| compound | symmetry | system | theory | remark | result |
|---|---|---|---|---|---|
| Sr2AuIn6 | P-3m1 | - | PBEsol | - | density of states within about 0.4 eV of the Fermi level 0.510 states/eV per atom |
| Ti3Mo2Pt | Cmmm | - | r2SCAN | - | density of states within about 0.4 eV of the Fermi level 0.795 states/eV per atom |
| Ca2YZn3 | P4/mmm | (110) surface, 5.0 Å film | r2SCAN | - | surface energy 0.8 J/m2 |
| Zn5SSe2Te2 | Cm | neutral native Te interstitial, 30-atom cell, from the pure elements | LDA | doubtful: it includes the strain energy of another functional's geometry | defect formation energy 2.1 eV |
| CoFe | Pm-3m | (110) surface, 4.0 Å film | LDA | - | net moment 2.2 μB/atom |
| TiNbSi4 | C2/m | (100) surface, 6.8 Å film | r²SCAN+SOC | doubtful: it includes the strain energy of another functional's geometry | surface energy 1.6 J/m2 |
| MgY2Ag | P4/mmm | (110) surface, 5.2 Å film | HSE06 | doubtful: it includes the strain energy of another functional's geometry | surface energy 1.0 J/m2 |
| Sc4PtCu2Ga | R-3m | - | LDA | - | density of states within about 0.4 eV of the Fermi level 0.731 states/eV per atom |
| Ti8Ta | I4/mmm | (100) surface, 8.7 Å film | r2SCAN | - | density of states within about 0.2 eV of the Fermi level 1.373 states/eV per atom |
| Lu2CCl2 | R-3m | sheet, 1 layer | r²SCAN+D3(BJ) | - | calculated smallest direct gap 1.369 eV |
| Mg2Zn3S4Se | Cm | (010) surface, 5.9 Å film | r²SCAN+D3(BJ)-ATM+SOC | doubtful: it includes the strain energy of another functional's geometry | surface energy 0.7 J/m2 |
| BeZn2SSe2 | Imm2 | (100) surface, 3.8 Å film | HLE17 | - | electron affinity 3.6 eV |
| TaNbO5 | P21/m | (010) surface, 3.8 Å film | HSE06@PBE | - | ionization energy 7.9 eV |
| Hf3Ir2RhAl3 | P-62m | (10-10) surface, 12.4 Å film | r2SCAN | - | work function 4.2 eV |
| Ru7Ge2Si5 | P4/mmm | Al replacing Si (site 2 of 3), 20% Al | HISS | - | density of states within about 0.4 eV of the Fermi level 0.143 states/eV per atom |
| MgLaY | I4mm | Ca replacing Mg, 1 in 9 | HSE06 | - | substitution energy 0.7 eV |